Calculated properties

At the r²SCAN+D3(BJ) level, Sn2TiS2TeSe3 [Cm] (remark: doubtful) shows an E_mix (ref. TiSn2S2Se4 and TiSn2S2Te4, both C2/m) of 2.297 meV per atom.